Computed values

Calculations on Au2SbO3 in P-1 with r²SCAN+rVV10 yield a density ρ of 11.65 g/cm^3, an E_hull (compound itself excluded from the hull) of 73 meV per atom, a cohesive energy of 3.98 eV atom⁻¹ and a Fermi-level density of states of 0.13 per eV per atom. Calculations on CoInSn2 in Cmcm (treated as non-magnetic) with r²SCAN yield a formation enthalpy of 0.04 eV atom⁻¹. With r²SCAN+rVV10, we obtain for MgPdBi2 in P3m1 a formation enthalpy of -0.18 eV atom⁻¹. Calculations on Cu3Mo2O10 in P21/c with r²SCAN+U (remark: the magnetic order is undecided) yield a largest local moment of 0.42 μ_B, a magnetic polarization J of 0.06 T and an energy of the lowest non-ferromagnetic order relative to the ferromagnetic state of 0.0 meV per magnetic atom.